[DFT-r2SCAN] tetragonal SrRuIrAs2 (101) (space group I-4m2, #119), As-terminated, with Ir beneath: vacuum work function = 4.3 eV
[DFT-r2SCAN] hexagonal silver nickelate (0001) (space group P63/mmc, #194), Ag-terminated, with O beneath: vacuum work function = 5.0 eV
[DFT-r2SCAN] filled skutterudite LaFe4P12 (211), terminated by Fe (out of LaFe2), with P beneath: vacuum work function = 4.5 eV
[DFT-r2SCAN] hexagonal LaNi4B (10-11) (space group P6/mmm, #191), La-terminated, with Ni beneath: vacuum work function = 2.7 eV
[DFT-r2SCAN] tetragonal BaAg2Sn2 (101) (space group I4/mmm, #139), Ag-terminated, with Sn beneath: vacuum work function = 4.6 eV
[DFT-r2SCAN] monoclinic Ca3Pd7Si4 (001) (space group C2/m, #12), terminated by half a layer of Pd, with Pd and Ca beneath: vacuum work function = 3.7 eV
[DFT-r2SCAN] LaGa2Al2 (space group I4/mmm), (101) surface, ending in La over Al: vacuum work function = 2.3 eV
[DFT-r2SCAN] trigonal La2Pd3AuSn2 (0001) (space group P3m1, #156), Au-terminated, with La beneath: vacuum work function = 4.1 eV